Computed values

We ran HLE17 on PbSn4SeTe4 (I4/mmm) and found that its electron effective mass m* is 0.20 m_0.
When Nb2RuMo4 (R3m) is calculated with hybrid DFT (HSE06) (remark: doubtful: it includes the strain energy of another functional's geometry), the formation enthalpy is -0.07 eV/atom.
When CdHgSeTe (R3m) is calculated with DFT (r2SCAN) (remark: doubtful: the gap is so narrow that the bands may be crossed or inverted), the calculated direct gap E_g,dir is 0.024 eV.
When Zr2PdBi3 (P-4m2) is calculated with DFT (PBEsol), the minimum optical phonon frequency ω_min at the Γ point (imaginary modes negative) is 50.85 cm-1.
We ran hybrid DFT (HSE06) on cadmium cyanamide (R-3m) (-1.5% equibiaxial strain in (11-20)) and found that its calculated E_g is 3.63 eV.
We ran DFT (PBEsol) on BaSrMgMoO6 (F-43m) (at 5 GPa) and found that its average volume per atom is 12.2 Å³ per atom.
We ran WC on PrAuPb (P6_3mc) and found that its magnetic moment per atom is 0.85 μB/atom.
When HgAlSI (P3m1) is calculated with optB88-vdW, the average volume per atom is 30.3 Å³ per atom.
We ran PET-OMat-S (machine-learned potential) on Ni2CuAl (I-4m2) and found that its minimum optical phonon frequency ω_min at the Γ point (imaginary modes negative) is 176.9 cm-1.
When NbMoS3Se (P3m1) (uniaxial strain ∥ [11-20]: +1.5%, transverse dimensions constant) is calculated with rVV10, the density of electronic states g(E) within roughly 0.2 eV on either side of the Fermi level is 0.534 states/eV per atom, the elastic strain energy is 2.330 meV per atom and the σ (uniaxial, tension positive) is 2.419 GPa.
We ran TASK on InGa2AlAs4 (I-4) and found that its calculated E_g is 1.80 eV.
We ran hybrid DFT (HSE06) on In2GaP3 (R3) and found that its electron effective mass m* is 0.11 m_0.
When SrMg2Bi2 (I4/mmm) (-1% equibiaxial strain in (001)) is calculated with hybrid DFT (HSE06), the minimum optical phonon frequency ω_min at the Γ point (imaginary modes negative) is 54.73 cm-1.
When K2TlI3 (Immm) is calculated with PET-MAD-S 1.6 (machine-learned potential), the average volume per atom is 44.3 Å³ per atom.
When HfSiGe2O8 (P2/m) is calculated with DFT (PBEsol), the S-wave velocity of the polycrystalline material is 4.446 km/s and the Debye temperature derived from elastic moduli is 688.8 K.
When Sn2BiNbO6 (R3) is calculated with TASK, the calculated E_g is 2.70 eV.
When NiAs-type niobium monosulfide (P6_3/mmc) is calculated with hybrid DFT (HSE06) (remark: without LO-TO splitting), the highest phonon wavenumber at q = 0 (without LO–TO splitting) is 397 cm-1.
We ran DFT (PBEsol) on TaCo2Ni (P4/mmm) (using the TaRh2Ni cell parameters) and found that its density of electronic states g(E) within roughly 0.2 eV on either side of the Fermi level is 0.635 states/eV per atom, its average band velocity magnitude at E_F is 2.142 10⁵ m/s, its spin polarisation near the Fermi level is -78.89 % and its max. atomic spin moment m_s is 0.509 μB.
When MgHfIrAl (F-43m) is calculated with BEEF-vdW, the optical extinction coefficient at a wavelength of 193 nm is 2.657.
We ran optB88-vdW on shandite-type Ni3In2Se2 (biaxially strained by -2.25% in the (11-20) plane, cell otherwise fixed) and found that its density of electronic states g(E) within roughly 0.2 eV on either side of the Fermi level is 0.522 states/eV per atom.
When CaYPt2 (Amm2) is calculated with DFT (r2SCAN), the density of electronic states g(E) within roughly 0.2 eV on either side of the Fermi level is 0.416 states/eV per atom, the average band velocity magnitude at E_F is 5.436 10⁵ m/s, the ħω_p (directional average) is 4.249 eV and the bulk resistivity × MFP, directional mean is 17.58 10⁻¹⁶ Ω m².
We ran PET-OMat-S (machine-learned potential) on RbKSe (P4/nmm) and found that its minimum optical phonon frequency ω_min at the Γ point (imaginary modes negative) is 32.06 cm-1.
We ran DFT (PBEsol) on ZrFe2Si2 (I4/mmm) (using the GdFe2Si2 cell parameters) and found that its minimum optical phonon frequency ω_min at the Γ point (imaginary modes negative) is 124.4 cm-1.
When Ca2PdInN (P4/mmm) is calculated with optB86b-vdW, the density of electronic states g(E) within roughly 0.2 eV on either side of the Fermi level is 0.680 states/eV per atom.